DFT results

Nb4VCrC2N4 in Cm, (100) biaxial strain, ε = -1.5%
functional: PET-OMAD-S (machine-learned potential)
energy relative to the unstrained cell: 9.686 meV/atom
mean in-plane stress, positive in tension: -10.57 GPa

ZrPtO4 in I41md
functional: HSEsol
volume: 11.5 Å³ per atom

MgZn5O6 in P-3m1
functional: r2SCAN
static dielectric constant: 21.0

In3GaAl2As6 in P-4m2
functional: evGW@r2SCAN
computed smallest direct gap: 1.325 eV